Simulation summary

Within PBEsol+DMFT at 600 K, paramagnetic, CaV2S3 in R-3c is found to have a maximum DMFT instantaneous local moment √⟨m_z²⟩ of 3.06 Bohr magnetons, a largest screened local moment along one axis from paramagnetic DMFT of 2.93 Bohr magnetons and an E<sub>g</sub> (DMFT, paramagnetic) of 1.5 eV.
Within r2SCAN+DMFT at 600 K, paramagnetic, CaMn<sub>2</sub>F<sub>6</sub> in C2/c is found to have a maximum DMFT instantaneous local moment √⟨m_z²⟩ of 4.93 Bohr magnetons and a largest screened local moment along one axis from paramagnetic DMFT of 4.92 Bohr magnetons.
Within PBEsol+DMFT at 600 K, paramagnetic, Li<sub>2</sub>NiMn<sub>2</sub>AlO<sub>8</sub> in P2<sub>1</sub>2<sub>1</sub>2<sub>1</sub> is found to have a maximum DMFT instantaneous local moment √⟨m_z²⟩ of 3.17 Bohr magnetons, a largest screened local moment along one axis from paramagnetic DMFT of 3.00 Bohr magnetons and an E<sub>g</sub> (DMFT, paramagnetic) of 0.5 eV.
Within r2SCAN+DMFT at 600 K, paramagnetic, VB<sub>2</sub>O<sub>4</sub> in Pccn is found to have a maximum DMFT instantaneous local moment √⟨m_z²⟩ of 3.02 Bohr magnetons, a largest screened local moment along one axis from paramagnetic DMFT of 2.97 Bohr magnetons and an E<sub>g</sub> (DMFT, paramagnetic) of 3.9 eV.
MgV<sub>8</sub>O<sub>20</sub> in Pm was studied in PBEsol+DMFT at 600 K, paramagnetic, where its maximum DMFT instantaneous local moment √⟨m_z²⟩ equals 1.68 Bohr magnetons and its largest screened local moment along one axis from paramagnetic DMFT equals 1.01 Bohr magnetons.
Within r2SCAN+DMFT at 600 K, paramagnetic, ZrV<sub>3</sub>O<sub>9</sub> in Cc is found to have a maximum DMFT instantaneous local moment √⟨m_z²⟩ of 1.56 Bohr magnetons and a largest screened local moment along one axis from paramagnetic DMFT of 0.85 Bohr magnetons.
TaNb7Mn16Sn8 in Fm-3m (double counting: fixed, bands: r2scan, kelvin: 600) was studied in r2SCAN+DMFT at 600 K with a fixed double counting, paramagnetic, where its maximum DMFT instantaneous local moment √⟨m_z²⟩ equals 2.22 Bohr magnetons.